DFT results

## fluorinated α-Al2O3 (0001) surface with an F coverage of 10.2 nm⁻², reaction Al(Me2amd)* + 2 F* → Al vacancy + AlF2(Me2amd)(g) (Me2amd = N,N'-dimethylacetamidinate) at a top Al atom (originally bonded to 3 F and 3 O), on a reconstructed surface, cell area 1.37 nm²
RPBE//r²SCAN+rVV10 results
remark: not checked against measurements; the starting site has a lower form; the surface has many rebuilt forms, and lower ones may exist
energy change on desorption of the etch product: 2.71 eV